Calculated properties

Crystal  Case  Method  Normal traction at 18% strain [GPa]  Normal traction at 21% strain [GPa]  Normal traction at 24% strain [GPa]  Normal traction at 27% strain [GPa]  Normal traction at 30% strain [GPa]  Normal traction at 33% strain [GPa]
perfect face-centred cubic Cu  0 K tensile loading normal to (001), laterally clamped and unsheared, slip excluded by the minimal cell, tension-positive convention  GGA-PBEsol  23.0  24.8  26.3  27.3  27.8  28.0